At the DFT (LDA) level, MnPd5 (Cmmm) shows a magnetic moment of 0.8 Bohr magnetons per atom.
According to PBEsol+SOC, TiIrCoAl (F-43m) has a magnetic moment of 0.2 Bohr magnetons per atom.
At the DFT-PBEsol level, TiAg5 (P4/mmm) (on the lattice of ZrAg5) shows a magnetic moment of 0.1 Bohr magnetons per atom.
According to LC-ωPBE, nickel metaphosphate (C2/m) has a magnetic moment of 0.2 Bohr magnetons per atom.
According to GAM, Mn3Co4Zn (R-3m) has a magnetic moment of 2.0 Bohr magnetons per atom.
At the WC level, trimanganese silicide (Fm-3m) (-3.6% uniaxial strain along [001]) shows a magnetic moment of 0.3 Bohr magnetons per atom.
According to HSEsol, Ba2V3O9 (P2_1) has a magnetic moment of 0.1 Bohr magnetons per atom.
At the DFT (LDA) level, MoGaOBr4 (C2) shows a magnetic moment of 0.1 Bohr magnetons per atom.
According to r²SCAN+SOC, CrCu2ScN (P4/mmm) (remark: doubtful: a reported test of magnetic order or of stability may not show what is said of it) has a magnetic moment of 0.5 Bohr magnetons per atom.
According to r²SCAN+rVV10, L12 PtNi3 (Pm-3m) (+1.5% biaxial strain in the (001) plane) has a magnetic moment of 0.7 Bohr magnetons per atom. Measurements on unstrained PtNi3 (Cu3Au type, Pm-3m) find a saturation moment per atom of 0.415 μB (0 K, ordered state).
According to HISS, paramontroseite vanadium dioxide (Pnma) (+1.8% shear strain between [001] and [100]) has a magnetic moment of 0.3 Bohr magnetons per atom.
At the DFT-HSE06 level, Rh3NiGa2 (P-3m1) shows a magnetic moment of 0.3 Bohr magnetons per atom.
At the DFT-HSE06 level, MoPtTe4 (P-3m1) shows a magnetic moment of 0.4 Bohr magnetons per atom.
At the DFT-r2SCAN level, TiAu5 (Cmmm) (at 20 GPa) shows a magnetic moment of 0.2 Bohr magnetons per atom.
At the DFT-PBEsol level, TaVPt6 (Cmmm) (+0.8% biaxial strain in the (001) plane) shows a magnetic moment of 0.1 Bohr magnetons per atom.
At the LAK level, Mo2SnS6 (P-3m1) (on the lattice of Hf2SnS6) shows a magnetic moment of 0.4 Bohr magnetons per atom.
At the OFR2 level, YCo2GeAs (Fmm2) shows a magnetic moment of 0.3 Bohr magnetons per atom.
According to M05, CuNbVO6 (P1) has a magnetic moment of 0.1 Bohr magnetons per atom.
According to r²SCAN50, MgMn2Hg2Te5 (Imm2) (remark: not the ground state) has a magnetic moment of 1.0 Bohr magnetons per atom.
According to DFT-r2SCAN, Cs2MoCl4Br2 (I4/mmm) has a magnetic moment of 0.2 Bohr magnetons per atom.
At the DFT (LDA) level, Cs2VMnF6 (Fm-3m) (on the lattice of Rb2VMnF6) shows a magnetic moment of 0.2 Bohr magnetons per atom.
According to DFT (LDA), CdNiSnSe4 (I-4) (remark: not the ground state) has a magnetic moment of 0.3 Bohr magnetons per atom.
At the DFT-HSE06 level, Gd3ScO (Pm-3m) (+2.4% biaxial strain in the (001) plane) (remark: not the ground state) shows a magnetic moment of 5.0 Bohr magnetons per atom.
At the TASK level, NiAgCu3 (R3m) shows a magnetic moment of 0.1 Bohr magnetons per atom.
According to vdW-DF2, Ir4Co (R-3m) has a magnetic moment of 0.3 Bohr magnetons per atom.
According to DFT-r2SCAN, Zr5Cr (Cmmm) has a magnetic moment of 0.3 Bohr magnetons per atom.
According to DFT-PBEsol, Zr2FeZn3 (R-3m) has a magnetic moment of 0.0 Bohr magnetons per atom.
At the DFT (LDA) level, Ni5Ag (Cmmm) (on the lattice of Ni5In) shows a magnetic moment of 0.4 Bohr magnetons per atom.
At the PBEsol+SOC level, PbCr2I6 (C2/m) shows a magnetic moment of 0.9 Bohr magnetons per atom.
According to DFT-PBEsol, MnPt3Ga2 (P-3m1) (remark: not the ground state) has a magnetic moment of 0.6 Bohr magnetons per atom.
At the DFT-HSE06 level, CaMnCr4Se8 (F-43m) (-0.5% uniaxial strain along [111]) shows a magnetic moment of 1.2 Bohr magnetons per atom.
At the rev-vdW-DF2+SOC level, Ti3CoRh2 (P4/mmm) shows a magnetic moment of 0.1 Bohr magnetons per atom.